DFT results

r2SCAN meta-GGA gives the barium mercury antimonide BaHg4Sb2 (space group No. 12) (remark: doubtful: it includes the strain energy of another functional's geometry) a ΔE_f of -0.3 eV per atom.

DFT-LDA gives Ba2ZnO3 (space group P-3m1) a minimum optical phonon frequency ω_min at the Γ point (imaginary modes negative) of -56.15 cm-1.